Calculated properties

At the MACE-MPA-0 (machine-learned potential) level, LiBi2 (Cmcm) shows an atomic volume of 28 Å³/atom.

At the DFT (LDA) level, a sheet of aluminium chloride (C2/m) (4 layers) shows a conduction band minimum below the vacuum level of 2.4 eV.

According to DFT (PBEsol), Bi4O4TeSe (Cmmm) has an isotropic aggregate VS of 1.969 km/s and a θD^el of 245.1 K.

According to DFT (PBE), the L21 AlNbRu₂ (1 1 0) surface (4.4 Å film) has a work function Φ of 4.6 eV.

According to DFT (r2SCAN), Fe₃Ta (Fm3̄m) has a polycrystalline Poisson's ratio ν (Hill average) of 0.327, a longitudinal wave speed cL in a polycrystal of 4.881 km/s, an isotropic aggregate VS of 2.474 km/s and a θD^el of 350.4 K.

According to DFT (LDA), CoCuSi₄ (R3̄m) has a density of electronic states g(E) within roughly 0.4 eV on either side of the Fermi level of 0.286 states/eV per atom.

At the DFT (PBEsol) level, Ge₂MoSi₂Ta (C2/m) shows a density of electronic states g(E) within roughly 0.2 eV on either side of the Fermi level of 0.282 states/eV per atom.

According to revPBE, CoNi₄Y (Cmmm) has a magnetic moment of 0.5 μB per atom.

At the RPBE level, the ordered Cd₀.₅Zn₀.₅Se (112̄0) surface (R3m) (16.8 Å film) (remark: doubtful: it includes the strain energy of another functional's geometry) shows a surface energy γ of 0.2 J/m2.

According to PET-OMAD-S (machine-learned potential), the (001) surface of Ti3CN2 (I4/mmm) (12.7 Å film) has a surface energy γ of 1.3 J/m2.

At the vdW-DF-cx level, a sheet of BiBr₆Sb (C2) (2 layers) shows a conduction band minimum below the vacuum level of 4.3 eV.

At the DFT (PBEsol) level, the orthorhombic tungsten diphosphide (0 1 0) surface (16.8 Å film) shows a work function Φ of 5.0 eV.